DFT results

Within r²SCAN with HSE06 band edges, germanium(110) with a platinum monogermanide overlayer is found to have an electron injection barrier of 0.68 eV and a hole injection barrier of -0.03 eV.